Computed values

gaseous SnH2(SiH3), name: dihydrido(silyl)tin
functional: ωB97M-V//ωB97X-D3(BJ)
Sn 5p share of the orbital emptied by vertical ionization: 74 %
Sn 5s share of the orbital emptied by vertical ionization: 9 %
H 1s share of the orbital emptied by vertical ionization: 8 %
Si 3p share of the orbital emptied by vertical ionization: 5 %
root-mean-square radius of the orbital emptied by vertical ionization: 1.9 Å

gaseous SnMe(SiH3), name: methyl(silyl)tin
functional: ωB97M-V//ωB97X-D3(BJ)
Sn 5p share of the orbital emptied by vertical ionization: 48 %
Sn 5s share of the orbital emptied by vertical ionization: 17 %
Si 3p share of the orbital emptied by vertical ionization: 16 %
H 1s share of the orbital emptied by vertical ionization: 8 %
C 2p share of the orbital emptied by vertical ionization: 5 %
share of the orbital emptied by vertical ionization that lies outside the free atoms' occupied shells: 4 %

gaseous Sn(iPr), name: isopropyltin
functional: ωB97M-V//ωB97X-D3(BJ)
Sn 5p share of the orbital emptied by vertical ionization: 96 %
root-mean-square radius of the orbital emptied by vertical ionization: 1.9 Å

gaseous Sn(SiH3)2, name: bis(silyl)tin
functional: ωB97M-V//ωB97X-D3(BJ)
Sn 5p share of the orbital emptied by vertical ionization: 50 %
Si 3p share of the orbital emptied by vertical ionization: 18 %
Sn 5s share of the orbital emptied by vertical ionization: 16 %
H 1s share of the orbital emptied by vertical ionization: 10 %
share of the orbital emptied by vertical ionization that lies outside the free atoms' occupied shells: 4 %
root-mean-square radius of the orbital emptied by vertical ionization: 2.1 Å

gaseous SnMe2(CF3), name: dimethyl(trifluoromethyl)tin
functional: ωB97M-V//ωB97X-D3(BJ)
Sn 5p share of the orbital emptied by vertical ionization: 58 %
Sn 5s share of the orbital emptied by vertical ionization: 15 %
C 2p share of the orbital emptied by vertical ionization: 13 %
H 1s share of the orbital emptied by vertical ionization: 5 %
root-mean-square radius of the orbital emptied by vertical ionization: 1.9 Å

gaseous SnH(vinyl), name: hydrido(vinyl)tin
functional: ωB97M-V//ωB97X-D3(BJ)
Sn 5p share of the orbital emptied by vertical ionization: 49 %
Sn 5s share of the orbital emptied by vertical ionization: 22 %
H 1s share of the orbital emptied by vertical ionization: 13 %
C 2p share of the orbital emptied by vertical ionization: 12 %
root-mean-square radius of the orbital emptied by vertical ionization: 1.9 Å

gaseous SnH2Ph, name: dihydrido(phenyl)tin
functional: ωB97M-V//ωB97X-D3(BJ)
Sn 5p share of the orbital emptied by vertical ionization: 63 %
C 2p share of the orbital emptied by vertical ionization: 14 %
Sn 5s share of the orbital emptied by vertical ionization: 11 %
H 1s share of the orbital emptied by vertical ionization: 8 %
root-mean-square radius of the orbital emptied by vertical ionization: 2.1 Å

gaseous SnHMe, name: hydrido(methyl)tin
functional: ωB97M-V//ωB97X-D3(BJ)
Sn 5p share of the orbital emptied by vertical ionization: 48 %
Sn 5s share of the orbital emptied by vertical ionization: 21 %
C 2p share of the orbital emptied by vertical ionization: 16 %
H 1s share of the orbital emptied by vertical ionization: 11 %
root-mean-square radius of the orbital emptied by vertical ionization: 1.9 Å

gaseous SnH2(PH3), name: dihydrido(phosphine)tin
functional: ωB97M-V//ωB97X-D3(BJ)
Sn 5p share of the orbital emptied by vertical ionization: 55 %
Sn 5s share of the orbital emptied by vertical ionization: 24 %
H 1s share of the orbital emptied by vertical ionization: 18 %
root-mean-square radius of the orbital emptied by vertical ionization: 1.8 Å

gaseous SnH2(NH2), name: amidodihydridotin
functional: ωB97M-V//ωB97X-D3(BJ)
Sn 5p share of the orbital emptied by vertical ionization: 51 %
N 2p share of the orbital emptied by vertical ionization: 18 %
Sn 5s share of the orbital emptied by vertical ionization: 15 %
H 1s share of the orbital emptied by vertical ionization: 12 %
root-mean-square radius of the orbital emptied by vertical ionization: 1.9 Å

gaseous SnMe2(iPr), name: isopropyldimethyltin
functional: ωB97M-V//ωB97X-D3(BJ)
Sn 5p share of the orbital emptied by vertical ionization: 61 %
C 2p share of the orbital emptied by vertical ionization: 15 %
Sn 5s share of the orbital emptied by vertical ionization: 13 %
H 1s share of the orbital emptied by vertical ionization: 6 %
root-mean-square radius of the orbital emptied by vertical ionization: 2.0 Å